First-principles data

When the O site occupied by N in a stack of amorphous HfO$_{2}$ between two TiN(001) contacts with an extra 5.2 O per nm² (at interface 1, 2.1 Å away from the last atomic plane of the electrode, bonded to 1×Hf and 1×Ti, 8.6×10¹³ cm⁻²) is calculated with HSE06 (remark: one site in one model), the electron transfer to the electrode from the defect (QTAIM/Bader), number of electrons is -0.10 and the net Bader charge of the N atom is -1.44 e.